Crystal & Space group & System & Functional & Remark & Result \\
\hline
La3BiO7 & Cmcm & Ca substituting for La (7-fold site), 1 in 12 & r²SCAN & doubtful & theoretical widest gap near the Fermi level 1.501 eV \\
Co$_2$CaSiP (100) surface & I4mm, tetragonal & d$_{slab}$ = 7.6 Å & r2SCAN+rVV10 & - & work function 4.25 eV \\
MoAl5 & P6322 & - & HSE & - & density of states within about 0.4 eV of the Fermi level 0.143 states/eV per atom \\
MnSn2 & I4/mcm & Ru substituting for Mn, 12.5% Ru & HSE & - & density of states within about 0.4 eV of the Fermi level 0.405 states/eV per atom; spin polarisation near the Fermi level -13.47 %; net spin moment of the cell 26.98 μB; largest spin moment on one atom 4.285 μB \\
CuNiCoSi & F$\bar{4}$3m, cubic & - & HSE & doubtful & largest spin moment on one atom 1.670 μB \\
MnCu$_2$SiS$_4$ & I$\bar{4}$2m, tetragonal & neutral V$_\text{Si}$, cell size N$_{atoms}$ = 32 & r²SCAN & - & mean outward shift of the defect site's first shell of neighbours 0.095 Å; largest shift of a host atom 0.166 Å \\
Y$_3$LaCa$_4$Te$_8$ & R$\bar{3}$m, rhombohedral & S$_\text{Te}$ (next to 3 Ca, 1 La and 2 Y), on 1 of 16 sublattice sites & BEEF-vdW & - & density of states within about 0.4 eV of the Fermi level 0.496 states/eV per atom \\
NiCa$_2$C$_2$ & P$\bar{3}$m1, trigonal & neutral V$_\text{Ni}$, cell size N$_{atoms}$ = 30 & GGA-PBEsol & - & density of states within about 0.4 eV of the Fermi level 0.530 states/eV per atom \\
Mo$_2$WNbSe$_8$ & Imm2, orthorhombic & neutral V$_\text{Se}$ (site 2 of 4), 24-atom supercell, referenced to the pure elements & optB88-vdW & doubtful: it includes the strain energy of another functional's geometry & formation energy 2.99 eV \\
hafnium dioxide (HfO$_2$) & Pbcn, orthorhombic & (100) surface plane, d$_{slab}$ = 9.8 Å & TASK & - & ionization energy 7.66 eV \\
Ga$_3$ZnY$_3$Ge$_2$ (10$\bar{1}$0) surface & P$\bar{6}$2m, hexagonal & d$_{slab}$ = 18.3 Å & r²SCAN & - & surface energy 1.02 J/m2 \\
indium(II) telluride (InTe) & R$\bar{3}$m, rhombohedral & freestanding sheet, 2 monolayers & SevenNet-l3i5+D3(BJ) (machine-learned potential) & - & cleavage energy 0.27 J/m2 \\